{"compound": "cubic InP", "space_group": "F-43m", "system": "complex of a Mg-on-In substitution and a P-on-In antisite defect, charge +1, Cs symmetry, local vibrational mode: the highest of 12 found about its light atoms", "method": "r²SCAN", "remark": "further local modes may be missing", "vibrational frequency in the harmonic approximation [1/cm]": 398, "vibrational wavenumber in the harmonic approximation using a cell with 64 sites and a single k point [1/cm]": 399}
{"compound": "the reaction CHCHCHCC* → C2H2* + CHCC* on Hf/N-terminated HfN(100)", "method": "RPBE//rev-vdW-DF2", "reaction barrier measured from the adsorbed reactant [eV]": 1.33}
{"compound": "tetragonal Al3Os2", "space_group": "I4/mmm", "system": "suspended (101)-oriented film, 3.09 nm in thickness,, atomic layers: 51, termination: Al on both faces, as-cut spacing to next Al layer: 0.59 Å, temperature: 300 K, transport direction: [1-1-1]", "method": "r²SCAN", "remark": "not checked against measurements; magnetic here, unlike the bulk, perhaps spuriously; functionals differ widely on its moments", "ballistic conductance per unit width [G₀/nm]": 7.45, "area-specific ballistic conductance G_bal/A [×10¹⁵ S/m²]": 0.187, "ballistic conductance per unit area normalised by its bulk value": 0.622, "(σ/τ)/(σ/τ)_bulk at equal constant τ": 0.456, "majority-spin ballistic conductance fraction G_maj/(G_maj + G_min) [%]": 51}
{"compound": "Cu", "space_group": "Fm-3m", "system": "ordered substitutional alloy with Ru occupying 1/16 of the Cu sites, charge-neutral Cu15Ru supercell (Im-3m) under uniaxial tensile stress along [110]", "method": "RPBE", "remark": "not checked against measurements; earlier instabilities weren't tested; too small to tell from the k-mesh's error", "Δσ_ideal/σ_ideal(pure host) [%]": 0.4}
{"compound": "α-In2Se3-type monolayer Ga2Se2Te (Se-Ga-Te-Ga-Se, bottom to top)", "system": "lowest structure found in 2×2 supercell search, polar lattice, SG P1", "method": "r2SCAN+rVV10", "remark": "not checked against measurements; rough, as the gap is nearly or fully closed; the polar form is unstable; only roughly relaxed, and may have returned to the polar or another known form", "absolute value of the vacuum-level step across it [V]": 0.41, "vertical centre-to-centre distance between the highest and lowest atoms [Å]": 7.27}
{"compound": "cubic CdMg3Te4", "space_group": "P-43m", "system": "Si-on-Te substitution, alloy with ordered site occupancies", "method": "G0W0@r2SCAN + r2SCAN+rVV10 relaxation energies", "remark": "spin-orbit coupling matters here, and is left out; the host's gap may be too narrow; not converged with the cell's size; not checked against measurements", "(-/2-) charge transition level above the VBM [eV]": 2.62}
{"compound": "gas-phase formation of ZrClF3 and SiCl3F from ZrF4 and SiCl4 via ligand exchange", "method": "PBE0-D3(BJ)//ωB97X-D3(BJ)", "remark": "not checked against measurements; part of the path wasn't followed, so the barrier may be higher", "ΔH‡(298 K) from separated reactants on the singlet surface [kJ mol⁻¹]": 51.2}
{"compound": "interstitial H at the coincidence interface of IrAl(110) with O-terminated α-quartz SiO2(0001)", "system": "one solute atom per 1.27 nm², matched at 10:6 surface cells, rotated by 0°, SiO2 strained by 1.4% and -0.6%", "method": "r²SCAN", "remark": "not checked against measurements; an idealized interface, with no sites tried inside the SiO2; the partner has distorted; the host has moments that may be an artifact; the fracture surfaces are metastable; the conductor would break within itself first; the bare oxygen-rich face may have a lower form", "fracture-surface segregation energy of an interstitial solute relative to bulk IrAl, solute on the IrAl side (negative if bound) [eV]": -2.56}